ZnO (hexagonal, P63mc) with 6.25% Mo occupancy on the Zn site (2.6×10²¹ cm⁻³), neutral dopant array, unrelaxed cell (undoped r2SCAN lattice), site symmetry m, SOC off; TASK on r²SCAN geometries (remark: not checked against measurements; another form is close in energy, and other methods may prefer it; dopant states pin the Fermi level, so the carrier count is an estimate); net magnetic moment per dopant 3.28 μB; on-site magnetic moment of molybdenum 2.61 μB; magnetization on the sites adjacent to Mo 0.08 μB
MgZnO2 (Pmc21) with Ce on 12.5% of the Mg sites (2.6×10²¹ cm⁻³), ordered alloy, periodic array of neutral dopants, at the undoped r2SCAN lattice, no spin-orbit coupling; HSE06 on r²SCAN geometries (remark: not checked against measurements; unreliable, as the coarse k-mesh may polarize the carriers falsely); net magnetic moment per dopant 1.02 μB; on-site magnetic moment of cerium 0.93 μB; magnetization on the sites adjacent to Ce -0.03 μB
HfS2 in space group P-3m1 doped to 3.1×10²⁰ cm⁻³ with As on the S sublattice (1.04% of sites), bulk layered compound, periodic impurities in the neutral charge state, lattice vectors from r2SCAN+rVV10 before doping, SOC off; r²SCAN on r²SCAN+rVV10 geometries (remark: not checked against measurements); net magnetic moment per dopant 1 μB; on-site magnetic moment of arsenic 0.28 μB; magnetization on the sites adjacent to As 0.05 μB
monoclinic β-Ga2O3 (C2/m) with 4.17% of the Ga atoms replaced by V (1.6×10²¹ cm⁻³), periodic supercell, dopant charge state q = 0, site next to 6 O, undoped r2SCAN cell parameters, site point group m, SOC not included; LAK on r²SCAN geometries (remark: not checked against measurements); net magnetic moment per dopant 2 μB; on-site magnetic moment of vanadium 1.85 μB; magnetization on the sites adjacent to V -0.02 μB
hexagonal SiC (4H, P6₃mc) with 3.0×10²¹ Mn atoms/cm³ occupying 6.25% of the C positions, dopants neutral and periodically repeated, site with 4 Si nearest neighbours (hexagonal), cell held at the undoped r2SCAN lattice, Wyckoff site symmetry m, SOC off; DFT (r2SCAN) (remark: not checked against measurements; another form is close in energy, and other methods may prefer it); net magnetic moment per dopant 1 μB; on-site magnetic moment of manganese 1.23 μB; magnetization on the sites adjacent to Mn -0.10 μB
InP (F-43m) with Hf replacing 3.12% of the In atoms (6.1×10²⁰ cm⁻³), without spin-orbit coupling, r2SCAN+rVV10 cell size and shape kept as before doping, periodically spaced neutral dopants; DFT (r2SCAN) (remark: not checked against measurements; dopant states pin the Fermi level, so the carrier count is an estimate); net magnetic moment per dopant 0.90 μB; on-site magnetic moment of hafnium 0.37 μB; magnetization on the sites adjacent to Hf -0.02 μB
2H-MoS2 (P63/mmc) with Br on 1.56% of the S sites (5.8×10²⁰ cm⁻³), bulk layered crystal, periodic array of neutral dopants, at the undoped r2SCAN+rVV10 lattice, site symmetry m, no spin-orbit coupling; TASK on r²SCAN+rVV10 geometries (remark: not checked against measurements; another form is close in energy, and other methods may prefer it); net magnetic moment per dopant 1 μB; on-site magnetic moment of bromine 0.06 μB; magnetization on the sites adjacent to Br 0.93 μB